Computed values

When an In atom (neighbours O at 2.14, 2.14, 2.21, 2.23, 2.26 and 2.29 Å; nearest metal Zn at 3.02 Å; 4.92 Å from the defect) at an O vacancy with one H 3.3 Å away (charge 0; as H on metal; the missing O was bonded to 1 In and 2 Zn; the metals nearest to the vacant site are In at 2.0 Å, In at 2.0 Å, In at 2.6 Å, In at 2.7 Å and In at 3.8 Å) in a-InZnO (In:Zn = 2:1) is calculated with HSE06 on r²SCAN geometries (remark: not checked against measurements; a learned potential made the glass; it may ionize in a larger cell; this method's Ga and In couplings were 30 to 70% too small in two measured radicals; the isotropic part lacks core polarization; this form is never the stable one in HSE06), the ¹¹⁵In hyperfine tensor average (A_xx + A_yy + A_zz)/3 is 90.0 MHz, the ¹¹⁵In hyperfine interaction along the principal axis of weakest coupling is 87.0 MHz, the middle eigenvalue of the In-115 hyperfine matrix (ordered by magnitude) is 87.0 MHz and the ¹¹⁵In A-tensor principal value (largest by absolute value) is 96.0 MHz.
We ran rev-vdW-DF2//r²SCAN+rVV10 on the reaction Mo(CO)6 → Mo(CO)5* + CO* (dissociative adsorption) on bare Ta(110) (1.23 nm² cell) (remark: not checked against measurements) and found that its ΔE_ads before reaction (negative if bound) is -8.67 eV, its energy of reaction, from isolated reactants to product is -7.54 eV and its energy change from the separated reactants to the product, at the best site located is -8.30 eV.
When an H atom (of a hydroxyl; nearest O at 0.988 and 2.84 Å; its O has Zn at 2.01 Å (which has 4 O), Zn at 2.09 Å (4 O), In at 2.24 Å (5 O); H at 1.50 Å) at two interstitial H from a split H2 (charge 0; as one H on metal and a hydroxyl; the metals nearest to either H are Zn at 1.6 Å, Zn at 2.4 Å, Zn at 2.5 Å, In at 2.6 Å and In at 2.7 Å) in a-InZnO (In:Zn = 1:5) is calculated with r²SCAN (remark: such values missed their lab check, which had only other elements; a learned potential made the glass; includes a lasting rearrangement of the glass), the ²H QCC (C_Q) is 0.229 MHz and the EFG tensor asymmetry is 0.01.
When AlI3(ad) → AlI2(ad) + I(ad) on Al/Rh-terminated RhAl(110) precovered with 15.8 × 10¹⁴ Al atoms/cm² (surface cell area 1.01 nm²) is calculated with harmonic transition-state theory on optB88-vdW//rev-vdW-DF2 (remark: the same calculation in rev-vdW-DF2 missed its lab check on clean surfaces' barriers; the surface itself rearranges; may be too fast, as any rise to the separated fragments isn't counted), the log10 of the forward rate constant in s⁻¹ at 200 °C is 10.7, the log10 of the forward rate constant in s⁻¹ at 300 °C is 11.0, the log10 of the forward rate constant in s⁻¹ at 400 °C is 11.2 and the log10 of the reaction probability per incident gas molecule at 300 °C is 0.0.
We ran r²SCAN on an O atom (bonded to 1 In and 2 Ga; to 2 In and 1 Ga without the defect; 2.47 Å from the defect) at interstitial H (charge -1; as H on metal; nearest metals In at 1.8 Å, In at 2.1 Å, Ga at 2.7 Å, Ga at 2.8 Å and In at 3.2 Å) in amorphous In-Ga-Zn oxide (In:Ga:Zn = 2:3:1) (remark: such values missed their lab check; a learned potential made the glass; the structure isn't a minimum in HSE06; usually not the lowest form at this charge; includes a lasting rearrangement of the glass) and found that its ¹⁷O quadrupolar coupling constant C_Q is 4.89 MHz and its EFG tensor asymmetry is 0.21.
When the reaction Ni(iPr-dad)2(g) + 2 H2(g) → Ni(s) + 4 C2H4(g) + 4 HCN(g) + 4 CH4(g) (iPr-dad: 1,4-diisopropyl-1,4-diazabutadiene) is calculated with RPBE//rev-vdW-DF2 (remark: this method missed its lab check, putting depositions too far uphill), the reaction energy (electronic) is 3.01 eV, the Δ_rG at 200 °C, p_i = 1 bar for every gas is -4.84 eV, the Δ_rG at 300 °C, p_i = 1 bar for every gas is -6.34 eV and the Δ_rG at 400 °C, p_i = 1 bar for every gas is -7.82 eV.
When SiH3CH3* → SiH2CH3* + H* on Si-precovered Ni/Si-terminated NiSi(111) (2.6 Si/nm²) (surface cell area 1.16 nm²) is calculated with r²SCAN+rVV10//rev-vdW-DF2 (remark: not checked against measurements), the reaction energy for separately adsorbed reactants and products is -0.92 eV.
When one N2 molecule in amorphous GeSe (at one cell's bottleneck, in a ring of 9 Ge and 6 Se atoms, centred 2.09 Å from the nearest atom of the undisturbed glass, closest contact N to Ge 2.50 Å) is calculated with r²SCAN+rVV10 (remark: a learned potential made the glass; a lower path may be missing; the top is approximate, as no saddle converged), the length of the activated jump is 5.7 angstrom, the maximum displacement of any glass atom between the initial and final states of the hop is 1.6 angstrom, the saddle-point energy of that single hop relative to its higher-energy endpoint (lower-precision settings) is 0.63 eV and the ΔE‡ for that one hop from the deeper to the shallower site (coarser settings) is 0.94 eV.
We ran PBEsol on r²SCAN geometries on an extra Be atom in amorphous Ru72B28 (relaxed from the largest voids, mean over sites) (remark: the same calculation in r2SCAN missed its lab check; a learned potential made the glass; single hops understate the barrier to diffusion) and found that its lowest hopping barrier (single jump) is 1.35 eV.
When an ordered monolayer of the thiol C6H6S (R-SH → RS* + ½ H2, R = phenyl) on bare Ir(111) substrate (molecules packed at 5.24 per nm², 2 to a cell) is calculated with r²SCAN+rVV10 on rev-vdW-DF2 geometries (remark: this kind of calculation missed its lab check; such changes were mostly too negative), the ΔΦ is -2.65 eV.
When an adatom of Ca on free-standing monolayer 2H-WSe2 is calculated with HSE06 (remark: such sites, shapes and spins missed their lab check), the height of the Ca atom above the outermost atomic plane (q = +1) is 2.23 angstrom, the Bader charge of the Ca atom in charge state +1 is 1.11 e, the total magnetic moment (spin only) in charge state 0 is 0.0 μB, the total magnetic moment (spin only) in charge state -1 is 1 μB, the shortest Ca–Se interatomic distance at charge -1 is 2.86 angstrom and the height of the Ca atom above the outermost atomic plane (q = -1) is 2.13 angstrom.
When Va_Ti in anatase TiO2 in I4_1/amd (spin magnetic moments of 2 and 1 μB in charge states 0 and -1, respectively, metastable in charge state 0) is calculated with HSE06 (remark: one charge is never the lowest (negative U)), the (0/-) acceptor level above the valence band is 1.21 eV and the (0/-) acceptor level below the conduction band is 2.46 eV.
We ran optB88-vdW//rev-vdW-DF2 on the dissociation of adsorbed H2O to adsorbed OH and H on Rh(111) with 1.9 preadsorbed acetylacetonate ligands per nm² (1.57 nm² cell, acac: acetylacetonate) (remark: the same calculation in rev-vdW-DF2 missed its lab check on clean surfaces' barriers; the clean surface's cell may differ in width) and found that its E_TS(covered) − E_TS(clean), both relative to the gas phase is -0.23 eV.
When Ni_Ge in argutite (GeO2) (using elemental reference phases for the atomic chemical potentials) is calculated with r²SCAN with HSE06 band edges (remark: not checked against measurements), the formation energy with the Fermi level at midgap is 3.23 eV and the favored charge state for the Fermi level at the gap center is 0.00 e.
We ran rev-vdW-DF2 on SiH3SiHSiH3 on Si-terminated TaSi2(10-12) with a preadsorbed N(CH3)2 density of 3.9 × 10¹⁴ cm⁻² (surface cell area 1.53 nm²) (remark: this method missed its lab check on clean surfaces; the layer rearranges into a higher form than its reference, and a lower one may exist; an adsorbed state may be short-lived) and found that its formation energy with SiH4(g) and H2(g) as reference states is -0.52 eV.
We ran HSE06 ΔSCF on a Ge atom (bonded to 1 Si at 2.42 Å and 2 Ge at 2.48 to 2.49 Å; 2.0 Å from the defect's centre; 6.1 Å into the Si0.5Ge0.5 from the interface) at a Si vacancy (charge -2; 4.9 Å into the Si0.5Ge0.5 from the interface) in a stack of commensurately grown Si0.5Ge0.5 on the (001) surface of silicon (remark: atoms' shifts narrowly missed their lab check; one small model of the interface) and found that its E_B(Ge 2p, with defect) − E_B(Ge 2p, same atom without defect) is -1.15 eV.